Task: estimate the DD-r2SCAN result for the Cu<sub>Sn</sub> defect in cassiterite (tin dioxide) (M<sub>tot</sub> = 3 μ_B at q = 0, M<sub>tot</sub> = 2 μ_B at q = -1) (remark: the spin is unsure; the carrier changes its orbital on the way; such barriers missed their lab check, and real ones can be far lower).
Answer: height of the crossing point above the initial-state minimum in the configuration coordinate diagram, electron capture at q = 0 0.41 eV, Marcus barrier for conduction-band electron capture by the 0 charge state 0.42 eV and Marcus activation energy for hole capture by the defect in charge state -1 0.02 eV

Task: estimate the HSE06 result for the (Va<sub>O</sub>–Ca<sub>Ga</sub>) defect complex in β-gallium oxide (mean bond lengths 1.84 Å to the 4 O neighbours of the Ga site and 1.91 Å to the 3 Ga neighbours of the O site, net magnetization 2 μB at charge +3 and 1 μB at charge +2) (remark: the carrier changes its orbital on the way; from an extrapolated curve; such barriers missed their lab check, and real ones can be far lower).
Answer: height of the crossing point above the initial-state minimum in the configuration coordinate diagram, electron capture at q = +3 1.13 eV and Marcus barrier for conduction-band electron capture by the +3 charge state 1.46 eV

Q: What does HSE06 give for Mg on Hf's site in HfO2 in Pca21 (net spin 1 μB at charge -1 and 0 μB at charge -2) (remark: one charge is never the lowest (negative U); from an extrapolated curve; such barriers missed their lab check, and real ones can be far lower)?
A: The E<sub>b</sub>,p (classical, CC diagram, q = -2 before capture) is 0.00 eV and the Marcus activation energy for hole capture by the defect in charge state -2 is 0.01 eV.

Q: What does r2SCAN give for the Sb<sub>Y</sub> defect in cubic yttrium oxide (6-fold O-coordinated Y site, mean distance 2.28 Å, total magnetic moment 1 μB for q = -1 and 0 μB for q = -2) (remark: one charge is never the lowest (negative U); such barriers missed their lab check, and real ones can be far lower)?
A: The height of the crossing point above the initial-state minimum in the configuration coordinate diagram, electron capture at q = -1 is 0.00 eV and the Marcus barrier for conduction-band electron capture by the -1 charge state is 0.00 eV.

Q: What does HSE06 give for the (Va<sub>O</sub>–Y<sub>Al</sub>) defect complex in corundum (alumina) (M<sub>tot</sub> = 1 μ_B at q = +1, M<sub>tot</sub> = 0 μ_B at q = 0) (remark: such barriers missed their lab check, and real ones can be far lower)?
A: The height of the crossing point above the initial-state minimum in the configuration coordinate diagram, electron capture at q = +1 is 1.16 eV, the Marcus barrier for conduction-band electron capture by the +1 charge state is 0.98 eV, the E<sub>b</sub>,p (classical, CC diagram, q = 0 before capture) is 1.48 eV and the Marcus activation energy for hole capture by the defect in charge state 0 is 1.42 eV.

Q: What does HSE06 give for C on O's site in wurtzite ZnO in P63mc (net spin 0 μB at charge +4 and 1 μB at charge +3) (remark: the same atoms are lower as another defect; one charge is never the lowest (negative U); an unsure charge correction; such barriers missed their lab check, and real ones can be far lower)?
A: The E<sub>b</sub>,p (classical, CC diagram, q = +3 before capture) is 0.01 eV.

Task: estimate the r2SCAN result for the Sb<sub>La</sub> defect in A-type lanthanum oxide (spin magnetic moments of 0 and 1 μB in charge states +2 and +1, respectively, metastable in charge state +1) (remark: one charge is never the lowest (negative U); one vibration describes it poorly; the host also self-traps holes; from an extrapolated curve; such barriers missed their lab check, and real ones can be far lower).
Answer: E<sub>b</sub>,p (classical, CC diagram, q = +1 before capture) 0.03 eV and Marcus activation energy for hole capture by the defect in charge state +1 0.05 eV

Task: estimate the DD-r2SCAN result for S on As's site next to a vacancy of Ga in zinc-blende GaAs in F-43m (net spin 2 μB at charge 0 and 1 μB at charge -1) (remark: the spin is unsure; from an extrapolated curve; such barriers missed their lab check, and real ones can be far lower).
Answer: height of the crossing point above the initial-state minimum in the configuration coordinate diagram, electron capture at q = 0 1.59 eV, Marcus barrier for conduction-band electron capture by the 0 charge state 1.74 eV, E<sub>b</sub>,p (classical, CC diagram, q = -1 before capture) 0.03 eV and Marcus activation energy for hole capture by the defect in charge state -1 0.01 eV

Q: What does HISS give for the H<sub>i</sub> defect in molybdenite (molybdenum disulfide) in #194 (M<sub>tot</sub> = 1 μ_B at q = 0, M<sub>tot</sub> = 0 μ_B at q = -1) (remark: one charge would lose its carrier to a band; such barriers missed their lab check, and real ones can be far lower)?
A: The height of the crossing point above the initial-state minimum in the configuration coordinate diagram, electron capture at q = 0 is 0.04 eV and the Marcus barrier for conduction-band electron capture by the 0 charge state is 0.04 eV.

Task: estimate the HISS result for a vacant carbon site next to vanadium replacing silicon in 4H-silicon carbide (on the hexagonal C and hexagonal Si sites, net moment 1 μB at charge 0 and 0 μB at charge -1) (remark: the spin is unsure; the carrier changes its orbital on the way; from an extrapolated curve; such barriers missed their lab check, and real ones can be far lower).
Answer: E<sub>b</sub>,p (classical, CC diagram, q = -1 before capture) 1.15 eV

Task: estimate the HSE06 result for the Cr<sub>Ti</sub> defect in anatase titanium dioxide in #141 (M<sub>tot</sub> = 2 μ_B at q = 0, M<sub>tot</sub> = 3 μ_B at q = -1) (remark: the carrier changes its orbital on the way; such barriers missed their lab check, and real ones can be far lower).
Answer: height of the crossing point above the initial-state minimum in the configuration coordinate diagram, electron capture at q = 0 0.10 eV and Marcus barrier for conduction-band electron capture by the 0 charge state 0.13 eV

Task: estimate the HISS result for a vacancy of Ga next to interstitial F in wurtzite GaN in P63mc (net spin 1 μB at charge -1 and 0 μB at charge -2) (remark: from an extrapolated curve; such barriers missed their lab check, and real ones can be far lower).
Answer: E<sub>b</sub>,p (classical, CC diagram, q = -2 before capture) 1.10 eV

Task: estimate the DD-r2SCAN result for the (S<sub>Ge</sub>–Ga<sub>Ge</sub>) defect complex in Ge (germanium) (M<sub>tot</sub> = 1 μ_B at q = 0, M<sub>tot</sub> = 0 μ_B at q = -1) (remark: it has rearranged away from the named sites; one vibration describes it poorly; from an extrapolated curve; such barriers missed their lab check, and real ones can be far lower).
Answer: E<sub>b</sub>,p (classical, CC diagram, q = -1 before capture) 0.01 eV

Task: estimate the DD-r2SCAN result for a vacancy of In next to interstitial H in InGaZnO4 in P2/m (with its cations ordered, on the In site with 6 O neighbours at a mean 2.19 Å, net spin 1 μB at charge +1 and 0 μB at charge 0) (remark: one charge is never the lowest (negative U); such barriers missed their lab check, and real ones can be far lower).
Answer: height of the crossing point above the initial-state minimum in the configuration coordinate diagram, electron capture at q = +1 0.03 eV, Marcus barrier for conduction-band electron capture by the +1 charge state 0.04 eV and Marcus activation energy for hole capture by the defect in charge state 0 0.03 eV

Task: estimate the DD-r2SCAN result for Ru on In's site in bixbyite In2O3 in Ia-3 (on the In site with 6 O neighbours at a mean 2.18 Å, net spin 2 μB at charge +1 and 1 μB at charge 0) (remark: the carrier changes its orbital on the way; a real capture probably passes through an excited state; the host also self-traps holes; from an extrapolated curve; such barriers missed their lab check, and real ones can be far lower).
Answer: E<sub>b</sub>,p (classical, CC diagram, q = 0 before capture) 1.50 eV

Task: estimate the r2SCAN result for Nb on Zr's site in monoclinic ZrO2 in P21/c (net spin 1 μB at charge 0 and 2 μB at charge -1) (remark: from an extrapolated curve; such barriers missed their lab check, and real ones can be far lower).
Answer: height of the crossing point above the initial-state minimum in the configuration coordinate diagram, electron capture at q = 0 0.02 eV and Marcus barrier for conduction-band electron capture by the 0 charge state 0.02 eV